First-principles data

formula  space group  system  functional  remark  migration energy E<sub>m</sub> within the (001) plane excluding ZPE [eV]  diffusion barrier in the (001) plane with r2SCAN zero-point correction [eV]
tetragonal MoSi<sub>2</sub>  I4/mmm  H hopping between interstitial positions  r²SCAN+rVV10 on rescaled r²SCAN geometries  not checked against measurements  0.37  0.37